First-principles data

When SiH3Cl adsorbed on bare TiN(100) (coverage 0.86 per nm², intact) is calculated with r²SCAN+rVV10 (remark: the program warned about an electronic state; at best metastable, as a reacted form is lower in r2SCAN+rVV10), the shortest Si_ads–N_surf bond distance is 1.98 Å, the shortest H_ads–Ti_surf bond distance is 1.96 Å, the maximum adsorption-induced Si–Cl bond length change is 0.118 Å and the maximum adsorption-induced Si–H bond length change is 0.059 Å.